amorphous InGaZnO4 with 6.9 OH per nm², surface O atom (bonded to 2 Zn, and to Si of the adsorbate; 1.1 Å below the adsorbate-free surface's top heavy atom) beside intact adsorbed SiHCl3, coverage 0.86 per nm²
functional: r²SCAN ΔSCF on r²SCAN+rVV10 geometries
remark: its lab check passed, but had no case like this; one small patch, and a learned potential made the glass; the surface is metastable, as it has a lower form; at best metastable, as a reacted form is lower; a bond of the surface opens
O 1s core-electron binding energy (CEBE) from the adsorbate-free substrate's vacuum level on a scale anchored to one measured line: 535.66 eV
XPS chemical shift of O 1s from the substrate component: 1.11 eV
O 1s initial-state shift vs. the substrate line: 0.33 eV
ΔBE_final(O 1s) vs. substrate peak: 0.78 eV

amorphous Al$_{2}$O$_{3}$ surface at a coverage of 7.2 OH per nm², surface O atom (bonded to 3 Al; accepting an H bond from O; 2.9 Å below the adsorbate-free surface's top heavy atom) beside intact adsorbed Al(NMe2)3, coverage 0.90 per nm²
functional: HSE06 ΔSCF on r²SCAN+rVV10 geometries
remark: its lab check passed, but had no case like this; one small patch, and a learned potential made the glass; the surface is metastable, as it has a lower form; at best metastable, as a reacted form is lower; a bond of the surface opens
O 1s core-electron binding energy (CEBE) from the adsorbate-free substrate's vacuum level on a scale anchored to one measured line: 536.14 eV
XPS chemical shift of O 1s from the substrate component: 0.15 eV

α-SiO$_{2}$(0001) (quartz) with 9.7 geminal Si–OH groups per nm², surface O atom (bonded to H and Si, and to Zr of the adsorbate; donating an H bond to O; 0.1 Å above the adsorbate-free surface's top heavy atom; one of 2 alike) beside intact adsorbed ZrCl4, coverage 0.70 per nm²
functional: HSE06 ΔSCF on r²SCAN+rVV10 geometries
remark: its lab check passed, but had no case like this
O 1s core-electron binding energy (CEBE) from the adsorbate-free substrate's vacuum level on a scale anchored to one measured line: 538.92 eV
XPS chemical shift of O 1s from the substrate component: 0.94 eV

hydroxylated monoclinic HfO2(-111), with 2.3 terminal OH and 2.3 bridging OH per nm², surface O atom (bonded to H and Hf, and to Hf of the adsorbate; donating an H bond to Br; 0.1 Å above the adsorbate-free surface's top heavy atom) beside reacted HfBr4 (split into Br3Hf (on Hf and O) and Br (on Hf)), coverage 0.76 per nm²
functional: r²SCAN ΔSCF on r²SCAN+rVV10 geometries
remark: its lab check passed, but had no case like this; other products may be lower
O 1s core-electron binding energy (CEBE) from the adsorbate-free substrate's vacuum level on a scale anchored to one measured line: 536.66 eV
XPS chemical shift of O 1s from the substrate component: 1.46 eV
O 1s initial-state shift vs. the substrate line: 0.84 eV
ΔBE_final(O 1s) vs. substrate peak: 0.62 eV

amorphous SiO$_{2}$ film with Ru(0001) top and bottom electrodes and 1.1 × 10¹⁴ cm⁻² of extra oxygen, O atom (bonded to 2 Si at 1.61 to 1.62 Å with an angle of 146°; 2.5 Å from the defect's centre; 3.5 Å into the amorphous SiO2 from the electrode's outer plane) at F on O's site (2.4 Å into the amorphous SiO2 from the electrode's outer plane) in a stack
functional: r²SCAN ΔSCF
remark: atoms' shifts narrowly missed their lab check; one small model of the interface; the oxide's binding energies are probably too high
Fermi-level-referenced O 1s binding energy (calibrated with one measured line): 532.81 eV

bare RuAl(110) surface, O atom (bonded to C and Si) of intact adsorbed Si(OEt)4, coverage 1.00 per nm²
functional: PBEsol ΔSCF on r²SCAN+rVV10 geometries
remark: its lab check passed, but had no case like this; at best metastable, as a reacted form is lower
O 1s XPS peak position on a Fermi-referenced binding-energy scale calibrated with one measured line: 531.84 eV

Ru(0001) surface with a 1/4 ML p(2×2) oxygen adlayer in hcp hollow sites, O atom (in ClMoO2; bonded to Mo) of the adsorbed product of the step MoO2Cl2 → MoO2Cl* + Cl*, coverage 0.99 per nm²
functional: RPBE ΔSCF on r²SCAN+rVV10 geometries
remark: its lab check passed, but had no case like this; the product may have lower forms
O 1s XPS peak position on a Fermi-referenced binding-energy scale calibrated with one measured line: 529.69 eV

H/Si$_{0.5}$Ge$_{0.5}$(100)-(2×1) with two H per dimer, one on each atom, O atom (in OH; bonded to H, and to Si of the surface; one of 2 alike) of reacted H2O2 (split into 2 × OH (on Si)), coverage 0.82 per nm²
functional: r²SCAN ΔSCF on r²SCAN+rVV10 geometries
remark: one random arrangement of the alloy; other products may be lower
O 1s core-electron binding energy (CEBE) from the adsorbate-free substrate's vacuum level on a scale anchored to one measured line: 536.68 eV